Simulation summary

At the PBEsol level, zinc selenide (ZnSe) shows an isotropic shear modulus μ (Hill approximation) of 28.62 GPa, an E_Hill of 74.83 GPa, an elastic constant C11 of 88.41 GPa, an elastic constant C12 of 52.97 GPa and an elastic constant C44 of 39.46 GPa. When it is measured, the shear modulus is 29.1 GPa, the Young's modulus is 70.3 GPa (polycrystal, CVD), the C11 is 82.6 GPa (298 K), the C12 is 48.8 GPa (298 K) and the C44 is 44 GPa (cubic, 293 K).
According to PBE, a sheet of TiSeTe (remark: doubtful) has an ionization potential of 5.28 eV.
At the LDA level, indium gallium aluminum phosphide (InGaAlP3) in #156 shows a frequency of the lowest Γ-point optical mode (negative values denote imaginary frequencies) of 57.70 cm⁻¹.
According to rev-vdW-DF2, titanium tantalum tungsten nitride (TiTaWN3) in #6 (at 3 gigapascals) has a density of states within about 0.4 eV of the Fermi energy of 0.201 states/eV per atom.